TiTaNbC₃ (space group I4mm), +1% strain applied along the [110] axis by PBEsol => electronic density of states near the Fermi level (within about 0.2 eV) 0.334 states/eV per atom
SrZrPd₄Ga₄ (space group P4mm), -1.5% isotropic strain within the (001) plane by PBE => mean atomic volume 18.7 Å³/atom
Ga₂BP₃ (space group Imm2) by r2SCAN => a-axis lattice constant 3.608 Å, b 10.89 Å, unit-cell parameter c 5.211 Å, ρ_calc 3.945 g/cm³, mean nearest-neighbor separation 2.113 Å, minimum first-shell distance around B 1.978 Å
HgSnBi₂ (space group R3m) by PBEsol => electronic density of states near the Fermi level (within about 0.2 eV) 0.249 states/eV per atom, mean Fermi speed 5.642 10⁵ m/s
gamma-CuCl, R3m starting geometry by PBEsol+D3(BJ) => transverse acoustic velocity v_T in polycrystalline form 1.071 km/s, Debye temperature derived from elastic moduli 138.1 K; vs experiment: transverse speed of sound 1.456 km/s (zincblende, Hill average from single-crystal stiffnesses, ultrasonic pulse), Debye temperature 240 K (sphalerite, 300 K)
TlIn (space group Fd-3m) by PBE => formation energy from the elements 0.02 eV per atom
ordered KCl₀.₅Br₀.₅ (space group R3̄m), +1.5% strain applied along the [112̄0] axis by PBE => wavenumber of the lowest-lying optical phonon at the Brillouin zone centre (negative if imaginary) 78.80 cm-1
ZrO2 (space group P42/nmc), +2.4% uniaxial strain along [110] by GW (G₀W₀@PBE) => calculated minimum direct band gap 5.430 eV; vs experiment: ZrO2 (tetragonal, P42/nmc): smallest direct gap 5.87 eV (film, nanostructure, 5 nm layers in Al2O3 nanolaminate, Al2O3 absorption subtracted, optical transmission and reflection)
Sr₂RhO₂S₂ (space group I4/mmm) by MACE-MPA-0 (machine-learned potential) => Hill-averaged shear modulus G_H 25.51 GPa, Hill-averaged Young's modulus 67.40 GPa, elastic modulus C11 119.3 GPa, elastic modulus C12 88.99 GPa, elastic modulus C13 30.16 GPa, elastic modulus C33 74.29 GPa
ZrPtP₂Br₂ (space group Pm) by LDA (remark: doubtful: it includes the strain energy of another functional's geometry) => formation energy from the elements -0.61 eV per atom
ordered Mg₀.₅Hg₀.₅Ac₂Ge (space group R3̄m) by PET-OMat-S (machine-learned potential) => formation energy from the elements -0.40 eV per atom
La₄C₂N₅ (space group C2/m) by PET-OMat-S (machine-learned potential) => K_0 135 GPa